Simulation summary

Crystal & Space group & Functional & Result \\
\hline
Fe$_{5}$Ru$_{4}$Si$_{3}$ & Imm2 & LDA & electronic DOS in a window of about ±0.4 eV centered on the Fermi energy 0.912 states/eV per atom; near-E$_{F}$ spin polarization 10.55 %; maximum local spin moment 2.623 μB \\
Sr2Ni2GeSi & P4mm & PBEsol+DMFT & long-time d-shell moment in the paramagnet (maximum over sites) 0.061 μB; max. d-shell μ$_{inst}$ 0.981 μB; quasiparticle mass renormalisation 1.131 \\